PBEsol ΔSCF on r2SCAN+rVV10 geometries run on am-SiO2 with a surface concentration of 4.1 Si-CH3 moieties per nm², surface C atom (bonded to 3 H, and to C of the adsorbate; 0.1 Å above the adsorbate-free surface's top heavy atom) beside reacted CO2 (turned into C2H3O2 (with CH3 from the slab, on Si)), surface concentration Γ = 0.69 nm⁻² (remark: its lab check passed, but had no case like this; one small patch, and a learned potential made the glass; other products may be lower) finished: core-level C 1s binding energy (from the vacuum level of the adsorbate-free surface, calibrated to one measured line) = 290.02 eV